{"formula": "BHO4Zn2", "sg": "P21", "xc": "r2SCAN", "mass density [g cm⁻³]": 3.65, "energy above the convex hull of competing phases [meV/atom]": 9, "cohesive energy E_c [eV/atom]": 4.69}
{"formula": "Sc3CO2", "sg": "C2/m", "xc": "r2SCAN", "mass density [g cm⁻³]": 4.28, "energy above the convex hull of competing phases [meV/atom]": -45, "cohesive energy E_c [eV/atom]": 6.79, "N(E_F) [per eV per atom]": 0.22}
{"formula": "CFe4Ga2Tc2", "sg": "P4/mmm", "xc": "r2SCAN", "mass density [g cm⁻³]": 8.46, "energy above the convex hull of competing phases [meV/atom]": 110, "cohesive energy E_c [eV/atom]": 4.97, "N(E_F) [per eV per atom]": 0.54}
{"formula": "BrCl2Na3", "sg": "P-3m1", "xc": "r2SCAN", "mass density [g cm⁻³]": 2.60, "energy above the convex hull of competing phases [meV/atom]": 6, "cohesive energy E_c [eV/atom]": 3.19}
{"formula": "Ca2Na2O10Ta3", "sg": "I4/mmm", "xc": "r2SCAN", "mass density [g cm⁻³]": 6.21, "energy above the convex hull of competing phases [meV/atom]": 73, "cohesive energy E_c [eV/atom]": 6.42, "N(E_F) [per eV per atom]": 0.09}
{"formula": "CaMoO3", "sg": "Pnma", "xc": "r2SCAN", "mass density [g cm⁻³]": 5.16, "energy above the convex hull of competing phases [meV/atom]": 35, "cohesive energy E_c [eV/atom]": 5.86, "observed": "density = 5.171 g/cm³ (perovskite type, X-ray cell volume)"}
{"formula": "AsKLi2", "sg": "Pmmn", "xc": "r2SCAN", "mass density [g cm⁻³]": 2.28, "energy above the convex hull of competing phases [meV/atom]": -11, "cohesive energy E_c [eV/atom]": 2.44}
{"formula": "beta-As2Te3", "sg": "R-3m", "xc": "r2SCAN+rVV10", "mass density [g cm⁻³]": 6.22, "energy above the convex hull of competing phases [meV/atom]": 15, "cohesive energy E_c [eV/atom]": 2.70, "observed": "As2Te3 (C2/m): cohesive energy = 2.64 eV per atom (heats of formation); As2Te3 (monoclinic, C2/m): density = 6.25 g/cm³"}
{"formula": "Cs2LiScCl6", "sg": "R-3m", "xc": "r2SCAN", "mass density [g cm⁻³]": 3.17, "energy above the convex hull of competing phases [meV/atom]": -17, "cohesive energy E_c [eV/atom]": 3.87}
{"formula": "Cs3S3Sb", "sg": "P213", "xc": "r2SCAN+rVV10", "mass density [g cm⁻³]": 3.84, "energy above the convex hull of competing phases [meV/atom]": -84, "cohesive energy E_c [eV/atom]": 3.24}
{"formula": "NbMoO4", "sg": "Cmmm", "xc": "r2SCAN", "mass density [g cm⁻³]": 5.95, "energy above the convex hull of competing phases [meV/atom]": 57, "cohesive energy E_c [eV/atom]": 6.32, "N(E_F) [per eV per atom]": 0.26}
{"formula": "AlIr2O6", "sg": "P321", "xc": "r2SCAN", "mass density [g cm⁻³]": 9.50, "energy above the convex hull of competing phases [meV/atom]": 55, "cohesive energy E_c [eV/atom]": 5.37, "N(E_F) [per eV per atom]": 0.59}
{"formula": "GaInO4Zn", "sg": "R3m", "xc": "r2SCAN", "mass density [g cm⁻³]": 6.40, "energy above the convex hull of competing phases [meV/atom]": 22, "cohesive energy E_c [eV/atom]": 4.46, "observed": "GaInO4Zn (R-3m): density = 6.1 g/cm³ (single crystal, epitaxial film, X-ray reflectivity)"}
{"formula": "C6Hf5Ta", "sg": "C2/m", "xc": "r2SCAN", "mass density [g cm⁻³]": 12.98, "energy above the convex hull of competing phases [meV/atom]": -6, "cohesive energy E_c [eV/atom]": 8.17, "N(E_F) [per eV per atom]": 0.15}
{"formula": "Cu2LaSn2", "sg": "P4/nmm", "xc": "r2SCAN", "mass density [g cm⁻³]": 7.79, "energy above the convex hull of competing phases [meV/atom]": -22, "cohesive energy E_c [eV/atom]": 4.15, "N(E_F) [per eV per atom]": 0.36}
{"formula": "beta-BiI", "sg": "C2/m", "xc": "r2SCAN+rVV10", "mass density [g cm⁻³]": 6.89, "energy above the convex hull of competing phases [meV/atom]": 12, "cohesive energy E_c [eV/atom]": 2.33}